Simulation summary

r²SCAN+rVV10 gives a stack of 6 MoS₂ monolayers in AbA BcB CaC BcB CaC BcB order (anion positions in capital letters, lowest atomic plane first) an interlayer distance between the facing atomic planes of layers 1 and 2 from the bottom of 3.105 angstrom, an interlayer distance between the facing atomic planes of layers 2 and 3 from the bottom of 3.095 angstrom, an interlayer distance between the facing atomic planes of layers 3 and 4 from the bottom of 3.093 angstrom, an interlayer distance between the facing atomic planes of layers 4 and 5 from the bottom of 3.095 angstrom and an interlayer distance between the facing atomic planes of layers 5 and 6 from the bottom of 3.106 angstrom.

optB86b-vdW gives a 6-layer stack of WSe2 in AbA BcB AbA BcB CaC AbA stacking (sites lettered from the bottom, anions in capitals) (remark: not checked against measurements; sensitive to the choice of valence shells) an interlayer distance between the facing atomic planes of layers 1 and 2 from the bottom of 3.196 angstrom, an interlayer distance between the facing atomic planes of layers 2 and 3 from the bottom of 3.197 angstrom, an interlayer distance between the facing atomic planes of layers 3 and 4 from the bottom of 3.198 angstrom, an interlayer distance between the facing atomic planes of layers 4 and 5 from the bottom of 3.197 angstrom and an interlayer distance between the facing atomic planes of layers 5 and 6 from the bottom of 3.197 angstrom.